* CuTlSe2 [I-42d], +0.75% biaxial strain in the (001) plane: PBE+U strain energy 0.448 meV/atom, average in-plane stress (tensile positive) 0.370 GPa
* rhombohedral ordered In₀.₅Ga₀.₅AlO₃ [#146], ε_biax = -0.8% in the (0001) plane: DFT-PBE strain energy 2.009 meV/atom, average in-plane stress (tensile positive) -3.666 GPa
* perovskite MgGeO₃ [#62], ε_biax = +1% in the (001) plane: DFT-PBEsol strain energy 2.151 meV/atom, average in-plane stress (tensile positive) 4.041 GPa
* tetragonal SnSi₅Ge₆ [#115], applied [110]–[001] shear of +3.38%: DFT-PBE strain energy 4.874 meV/atom, τ_shear 1.989 GPa
* SnSiO4 [Cmmm], -1.6% uniaxial strain along [100]: CHGNet 0.3.0 (machine-learned potential) strain energy 2.898 meV/atom, uniaxial normal stress (compression negative) -5.436 GPa
* NiO [R-3m], +1.2% uniaxial strain along [0001]: MACE-MPA-0 (machine-learned potential) strain energy 1.316 meV/atom, uniaxial normal stress (compression negative) 3.729 GPa
* monoclinic PdNi₇Ge₇Si [#6], ε_biax = +0.8% in the (001) plane: SevenNet-l3i5 (machine-learned potential) strain energy 0.680 meV/atom, average in-plane stress (tensile positive) 0.986 GPa
* orthorhombic CsCdI₂Br [#47], uniaxial [010] strain of +2.4%: PBEsol+D3 strain energy 2.773 meV/atom, uniaxial normal stress (compression negative) 0.983 GPa
* rhombohedral ordered AlSb₀.₅As₀.₅ [#160], ε_biax = -1.6% in the (0001) plane: WC (remark: doubtful: it includes the strain energy of another functional's geometry) strain energy -2.296 meV/atom
* tetragonal PbSnTe₂ [#123], +2.4% axial strain along [001] at fixed cross-section: vdW-DF-cx strain energy 6.753 meV/atom, uniaxial normal stress (compression negative) 2.614 GPa
* Pb4SSe3 [I4/mmm], +1.5% uniaxial strain along [001]: DFT-PBEsol strain energy 2.427 meV/atom, uniaxial normal stress (compression negative) 1.852 GPa
* rhombohedral Sr₂BN₂Br [#166], (0001) biaxial strain, ε∥ = -3%, ε⊥ = 0: revPBE+D3(BJ) strain energy 14.95 meV/atom, average in-plane stress (tensile positive) -3.987 GPa
* HfZrNi2Al2 [Amm2], -2% biaxial strain in the (001) plane: PET-OMat-S (machine-learned potential) strain energy 8.932 meV/atom, average in-plane stress (tensile positive) -4.707 GPa
* monoclinic ordered Si₂.₅Ge₀.₅Sb₄ [#6], uniaxial [100] strain of +2%: DFT-PBEsol strain energy 1.388 meV/atom, uniaxial normal stress (compression negative) 0.686 GPa
* trigonal Cu₂AsCl [#156], ε_biax = +2% in the (0001) plane: MACE-MPA-0 (machine-learned potential) strain energy 2.526 meV/atom, average in-plane stress (tensile positive) 1.086 GPa
* CdTe, ε_biax = -2.4% in the (001) plane: PBE+D3(BJ) strain energy 5.033 meV/atom, average in-plane stress (tensile positive) -0.982 GPa
* GaAlSb2 [R3m], -4.5% uniaxial strain along [11-20]: DFT-PBEsol strain energy 15.99 meV/atom, uniaxial normal stress (compression negative) -3.977 GPa
* willemite-II Si₃N₄ [#220], (110) biaxial strain, ε∥ = -4.5%, ε⊥ = 0: DFT-PBEsol strain energy 84.72 meV/atom, average in-plane stress (tensile positive) -33.88 GPa
* hexagonal ordered Hf₀.₅Ti₀.₅N [#187], (10-10) biaxial strain, ε∥ = -3%, ε⊥ = 0: DFT-PBEsol (remark: doubtful) strain energy 44.52 meV/atom
* monoclinic ordered Hf₀.₅Ti₀.₅O₂ [#14], uniaxial [100] strain of +2%: PET-MAD-S 1.6 (machine-learned potential) strain energy 2.651 meV/atom, uniaxial normal stress (compression negative) 3.747 GPa
* tetragonal Zr₂Al [#140], (001) biaxial strain, ε∥ = +1.6%, ε⊥ = 0: EAM (force field) strain energy 6.737 meV/atom, average in-plane stress (tensile positive) 3.036 GPa
* ilmenite-type MgSiO₃, uniaxial [0001] strain of -2%: r²SCAN+rVV10 strain energy 3.978 meV/atom, uniaxial normal stress (compression negative) -7.354 GPa
* tetragonal PdNi₃ [#123], -3.6% axial strain along [110] at fixed cross-section: CHGNet 0.3.0 (machine-learned potential) strain energy 12.72 meV/atom, uniaxial normal stress (compression negative) -9.725 GPa
* trigonal Al₂InGa₃As₆ [#157], (0001) biaxial strain, ε∥ = +1.6%, ε⊥ = 0: DFT-PBEsol strain energy 6.049 meV/atom, average in-plane stress (tensile positive) 2.482 GPa